DFT results

- LuBiO2Cl2 [P4/nmm]: r2SCAN+rVV10 density 7.85 g cm⁻³, crystal binding energy relative to isolated atoms 5.03 eV/atom
- Li2LuScO4 [No. 11]: r²SCAN total magnetic moment per atom 0.00 μB per atom